{"formula": "AlAuNb", "sg": "P-6m2, #187", "xc": "MACE-MPA-0 (machine-learned potential)", "volume [Å³ per atom]": 17}
{"formula": "InNbV2", "sg": "P4/mmm, #123", "xc": "DFT (LDA)", "volume [Å³ per atom]": 16}
{"formula": "As2BaCoIr", "sg": "F222, #22", "xc": "DFT-PBEsol", "remark": "doubtful: it relaxed to a cell whose proportions differ from the given one's by over 8%", "volume [Å³ per atom]": 20}
{"formula": "YAl3Hf2N4", "sg": "Cm", "xc": "HSE06+D3(BJ)", "volume [Å³ per atom]": 12}
{"formula": "TlIO3", "sg": "R3m", "xc": "rSCAN", "volume [Å³ per atom]": 18}
{"formula": "Br4HgSnTl2", "sg": "C2/m, #12", "xc": "PET-MAD-S 1.6 (machine-learned potential)", "volume [Å³ per atom]": 34}
{"formula": "GdNSn", "sg": "P4/nmm, #129", "xc": "MACE-MPA-0 (machine-learned potential)", "volume [Å³ per atom]": 22}
{"formula": "MgZn3O4", "sg": "I-42m", "case": "+1% uniaxial strain along [100]", "xc": "rigid-ion Morse (force field)", "volume [Å³ per atom]": 12}
{"formula": "Pd10ZnHg", "sg": "C2/m", "xc": "HISS", "volume [Å³ per atom]": 15}
{"formula": "CdCu2GeSSe3", "sg": "Cm, #8", "xc": "PET-MAD-S 1.6 (machine-learned potential)", "volume [Å³ per atom]": 22}
{"formula": "ClHSZr", "sg": "R3m, #160", "case": "+1.2% uniaxial deformation along [1-100]", "xc": "rVV10", "volume [Å³ per atom]": 17}
{"formula": "Pd2Sc", "sg": "Fddd, #70", "xc": "PET-OMat-S (machine-learned potential)", "volume [Å³ per atom]": 17}